{"formula": "tetragonal NbMoN(1 0 0) surface", "sg": "P4/nmm, no. 129", "case": "7.7 Å thin film", "xc": "PET-OMat-S (machine-learned potential)", "specific surface energy [J/m^2]": 2.61}